When PbBeBr4 (space group I41/amd) is calculated with r2SCAN+rVV10, the ρ_calc is 4.92 g/cm³ and the atomisation energy per atom is 3.19 eV/atom. We ran hybrid DFT (HSE06) on PtVB₅P₆O₂₆ (space group Pnc2) and found that its theoretical direct band gap is 1.89 eV. When Re₃CoOs (space group Amm2) is calculated with DFT (r2SCAN), the ρ_calc is 19.54 g/cm³, the energy above the convex hull of competing phases is 52 meV per atom, the atomisation energy per atom is 7.10 eV/atom and the DOS at E_F is 0.63 per eV per atom. We ran DFT (r2SCAN) on BeCdSn₂P₄ (space group I4̄) and found that its lattice thermal conductivity along the most conductive direction at 300 K (BTE, r2SCAN) is 18.53 W/mK. We ran DFT (r2SCAN) on W₃NiZn₂C (space group Fd3̄m) and found that its formation energy per atom is -0.01 eV/atom. When Ba₄ZrN₄ (space group P1̄) (temperature: 300, mass of: N, mass: 127.6) is calculated with Boltzmann equation in r2SCAN, with N's mass set to 127.6, the Tr(κ_ph)/3 at T = 300 K from the phonon Boltzmann equation at the r2SCAN level, with one atomic species assigned a different mass is 0.60 W/mK, the r2SCAN Boltzmann-transport lattice thermal conductivity κ_l along the best-conducting direction at 300 K after mass substitution on one element is 0.70 W/mK, the κ_lat along the lowest-conductivity axis (T = 300 K, BTE, r²SCAN, mass of one atomic species changed) is 0.55 W/mK, the ratio of maximum to minimum directional lattice thermal conductivity at 300 K from the Boltzmann transport equation with r2SCAN and an altered atomic mass for one element is 1.28, the κ_lat (avg., isotopically pure, 300 K, r2SCAN-BTE, mass of one element modified) is 0.61 W/mK and the average phonon linewidth-to-frequency ratio at 300 K from the r2SCAN Boltzmann transport equation with the mass of one element modified is 7.28 %. When Ga₃Mo₄TeSe₁₀ (space group P321) (spin polarisation off) is calculated with r2SCAN+rVV10, the theoretical direct band gap is 1.40 eV. We ran DFT-PBEsol on Ti2Ge (space group I4/mmm) and found that its volume is 15.7 Å³ per atom.